{"formula": "SrWO4", "sg": "C2/c, #15", "case": "Sn-for-W substitution, 1 in 4", "xc": "r2SCAN", "total spin moment per cell [Bohr magnetons]": 2, "maximum local spin moment [Bohr magnetons]": 0.784}
{"formula": "L12 CrPt3", "sg": "Pm-3m, #221", "case": "In-for-Cr substitution, 1 in 8", "xc": "rVV10", "remark": "doubtful", "total spin moment per cell [Bohr magnetons]": 18.35}
{"formula": "α-Zn3V2O8", "case": "Ag-for-Zn substitution (site 2 of 2), 1 in 6", "xc": "r2SCAN+D3(BJ)-ATM", "total spin moment per cell [Bohr magnetons]": 1, "maximum local spin moment [Bohr magnetons]": 0.475}
{"formula": "inverse perovskite Ti3InN", "case": "Rh-for-Ti substitution, 1 in 24", "xc": "PBEsol", "remark": "doubtful: the moment doesn't fit the electron count, so bands are partly filled on this k-mesh", "total spin moment per cell [Bohr magnetons]": 2.153, "maximum local spin moment [Bohr magnetons]": 0.197}
{"formula": "Sr2SiCN4", "sg": "C2/m, #12", "case": "B-for-Si substitution, 1 in 4", "xc": "PBEsol+D3", "total spin moment per cell [Bohr magnetons]": 1, "maximum local spin moment [Bohr magnetons]": 0.363}
{"formula": "wolframite-type InVO4", "sg": "P2/c", "case": "P substituting for In, 1 in 4", "xc": "PBEsol+SOC", "total spin moment per cell [Bohr magnetons]": 1.998, "maximum local spin moment [Bohr magnetons]": 1.572, "largest orbital moment magnitude on any atom [Bohr magnetons]": 0.046}
{"formula": "Al3B5N5P3", "sg": "P1, #1", "case": "neutral P vacancy (next to 4 B), 32-atom cell", "xc": "optB86b-vdW", "total spin moment per cell [Bohr magnetons]": 1.001, "maximum local spin moment [Bohr magnetons]": 0.233}
{"formula": "LiH2SeI", "sg": "Pmma, #51", "case": "neutral H self-interstitial, 40-atom cell", "xc": "r2SCAN", "total spin moment per cell [Bohr magnetons]": 1, "maximum local spin moment [Bohr magnetons]": 0.259}
{"formula": "chalcopyrite MgGeP2", "case": "Ag-for-Mg substitution, 6.25% Ag", "xc": "HSE06", "remark": "doubtful", "total spin moment per cell [Bohr magnetons]": 1}
{"formula": "SrCaNI", "sg": "P-6m2", "case": "neutral I vacancy (next to 6 Sr), 32-atom cell", "xc": "r2SCAN", "total spin moment per cell [Bohr magnetons]": 1, "maximum local spin moment [Bohr magnetons]": 0.021}
{"formula": "Cu3V2O8", "sg": "P2_1/c, #14", "case": "Fe-for-Cu substitution (site 2 of 2), 1 in 6", "xc": "BLYP", "remark": "not the ground state; doubtful: the moment doesn't fit the electron count, so bands are partly filled on this k-mesh", "total spin moment per cell [Bohr magnetons]": 5.111, "maximum local spin moment [Bohr magnetons]": 3.821}
{"formula": "Al2O3", "sg": "Pbcn, #60", "case": "H-for-O substitution (site 1 of 2), 1 in 24", "xc": "r2SCAN+D3(BJ)", "total spin moment per cell [Bohr magnetons]": 1, "maximum local spin moment [Bohr magnetons]": 0.095}
{"formula": "CaCoF5", "sg": "C2/c, #15", "case": "Sr-for-Ca substitution, 1 in 4", "xc": "PBEsol", "remark": "not the ground state", "total spin moment per cell [Bohr magnetons]": 16, "maximum local spin moment [Bohr magnetons]": 3.048}
{"formula": "Cs2Li2ThSe4", "sg": "C2/m, #12", "case": "neutral Se vacancy (4-fold site), 27-atom cell", "xc": "PBEsol", "remark": "doubtful", "total spin moment per cell [Bohr magnetons]": 0.333, "maximum local spin moment [Bohr magnetons]": 0.029}
{"formula": "WMo3S2Se6", "sg": "P-6m2, #187", "case": "Cl-for-S substitution, 1 in 6", "xc": "rev-vdW-DF2", "remark": "doubtful", "total spin moment per cell [Bohr magnetons]": 0.357, "maximum local spin moment [Bohr magnetons]": 0.076}
{"formula": "KMg4Sb3", "sg": "P4/mmm, #123", "case": "Ag-for-Mg substitution, 1 in 16", "xc": "HLE17", "remark": "doubtful", "total spin moment per cell [Bohr magnetons]": 0.241, "maximum local spin moment [Bohr magnetons]": 0.055}